Computed values

formula, symmetry, case, functional, result
monoclinic iron chromium sulfide, C2/m, -, OFR2, density of states within about 0.2 eV of the Fermi level 0.683 states/eV per atom
monoclinic PdTe5, P2/m, -, PBEsol, density of states within about 0.2 eV of the Fermi level 0.437 states/eV per atom
tetragonal LaMg2Zn2, I4/mmm, with the lattice vectors of SrMg2Zn2, r2SCAN, "density of states within about 0.2 eV of the Fermi level 0.803 states/eV per atom; Drude plasma energy (mean over directions) 5.010 eV; Drude plasma energy (in the basal plane) 5.247 eV; Drude plasma energy (along c) 4.499 eV; resistivity times mean free path, ρλ (mean over directions) 11.22 10⁻¹⁶ Ω m²; resistivity times mean free path, ρλ (in the basal plane) 10.03 10⁻¹⁶ Ω m²"
tetragonal AuInAg2, P4mm, with the lattice vectors of AuInSn2, r2SCAN+D3(BJ)-ATM, density of states within about 0.2 eV of the Fermi level 0.334 states/eV per atom
Zr3RhPd2Al3, P-62m, -, r2SCAN-L, density of states within about 0.2 eV of the Fermi level 0.624 states/eV per atom
tetragonal CaLa2SiN, P4/mmm, -, revTPSS, density of states within about 0.2 eV of the Fermi level 0.442 states/eV per atom
Cr2Ir, Cmcm, -, HSE06, density of states within about 0.2 eV of the Fermi level 0.534 states/eV per atom
cubic HfWCu4, F-43m, with the lattice vectors of HfWZn4, PBEsol, density of states within about 0.2 eV of the Fermi level 1.260 states/eV per atom; spin polarisation near the Fermi level -1.93 %; largest spin moment on one atom 0.620 μB